We ran r2SCAN on neutral Sn_Pt (site 1 of 2) in a sheet of Pt3S8Sn (periodic cell with 36 atoms) and found that its electron affinity is 4.72 eV. When a (010) slab of Br3LiSn [P21/m] (slab thickness = 6.5 Å) is calculated with PBEsol, the calculated smallest direct gap is 2.020 eV. We ran HSE06 on SrCO3 [P21/m] and found that its shortest distance between two atoms is 1.284 Å. When an isolated sheet of Br2SeSr2 [R-3m] (2 ML) is calculated with HLE17, the electron affinity is 3.78 eV. When GaTe [R-3m] is calculated with rVV10 (remark: doubtful: it relaxed to a cell whose proportions differ from the given one's by over 8%), the density of states within about 0.4 eV of the Fermi level is 0.055 states/eV per atom, the shear modulus (Hill average) is 15.15 GPa, the Young's modulus (Hill average) is 38.23 GPa and the Poisson's ratio (Hill average) is 0.262. We ran r2SCAN on the (100) surface of Y2Pd2Cu3 [C2/m] (4.4 Å film) and found that its surface energy is 1.25 J/m2. We ran PET-MAD-S 1.6+D3(BJ) (machine-learned potential) on an isolated sheet of AgAuCl4 [C2/c] (2 ML) and found that its cleavage energy is 0.25 J/m2. We ran r2SCAN+SOC on GePd4 [Cmmm] and found that its density of states within about 0.4 eV of the Fermi level is 0.441 states/eV per atom. We ran PBEsol on Ge substituting for Al (next to 6 Al, 4 Cu and 4 Rh) in RhCu2Al3 [P4/mmm] (1 in 12) and found that its substitution energy is 1.34 eV. We ran r2SCAN+rVV10 on a (010) slab of Ge2Sb2SeTe4 [Cm] (slab thickness = 8.9 Å) and found that its ionization potential is 4.85 eV. When In_Pd (site 1 of 4) in Ag2NbPd9 [P4/mmm] (site fraction 1/18) is calculated with r2SCAN+SOC (remark: doubtful: it includes the strain energy of another functional's geometry), the substitution energy is 0.41 eV. We ran r2SCAN on Ag4Br4SSr4Te3 [I4mm] (remark: doubtful: the cell and its end members may not have kept one structure) and found that its energy of mixing from SrAgTeBr and SrAgSBr in the P4/nmm structure is 4.476 meV/atom.